BaSrLi2Bi2Te6 [Pm]
functional: HSE06 hybrid DFT
calculated energy gap: 1.75 eV